TaSb₂(20-1) [C2/m]/MgO(100) [Fm-3m] stack; r2SCAN+rVV10 (remark: this method failed a lab check: work of separation); W_sep: 0.411 J m-2
Fe(110) on Al2O3(01−12) (corundum structure); r2SCAN+rVV10; interfacial distance: 2.04 Å
CuS₂(100) [Pa-3]/CaTe(100) [Fm-3m] stack; r2SCAN+rVV10 (remark: this method failed a lab check: work of separation); W_sep: 0.365 J m-2
Ge₁₋ₓSnₓ (x = 0.0625)–Si₁₋ₓGeₓ (x = 0.40625) heterointerface (substrate: Si₀.₅Ge₀.₅(001)); HSE06+SOC; conduction band discontinuity ΔE_c (positive if higher in Si₀.₅₉₃₇₅Ge₀.₄₀₆₂₅): -0.267 eV; valence band discontinuity ΔE_v (positive if higher in Ge₀.₉₃₇₅Sn₀.₀₆₂₅): 0.712 eV; calculated energy gap of Ge₀.₉₃₇₅Sn₀.₀₆₂₅: 0.479 eV; calculated energy gap of Si₀.₅₉₃₇₅Ge₀.₄₀₆₂₅: 0.924 eV
In0.25Ga0.75As0.75Sb0.25/Al0.5Ga0.5As0.4375Sb0.5625 on InP(001); HSE06+SOC; conduction band discontinuity ΔE_c (positive if higher in Al₀.₅Ga₀.₅As₀.₄₃₇₅Sb₀.₅₆₂₅): 0.796 eV; valence band discontinuity ΔE_v (positive if higher in In₀.₂₅Ga₀.₇₅As₀.₇₅Sb₀.₂₅): 0.0575 eV; calculated energy gap of In₀.₂₅Ga₀.₇₅As₀.₇₅Sb₀.₂₅: 0.534 eV; calculated energy gap of Al₀.₅Ga₀.₅As₀.₄₃₇₅Sb₀.₅₆₂₅: 1.39 eV
Na₂Te(111) [Fm-3m]/MgTe(10-10) [P6₃mc] junction; r2SCAN+rVV10 with HSE06 band edges; valence band discontinuity ΔE_v (positive if higher in Na₂Te): 0.00407 eV; conduction band discontinuity ΔE_c (positive if higher in Na₂Te): -0.389 eV
Na4Sr4ZrTiO10 (P4); G0W0 with spin-orbit coupling; calculated energy band gap: 6.10 eV
IrO₂(100) [P4₂/mnm]/Ca₂Ta₂O₇(110) [Fd-3m] stack; r2SCAN+rVV10; smallest cross-interface atomic separation: 2.00 Å; dipole potential step across the interface: 1.05 eV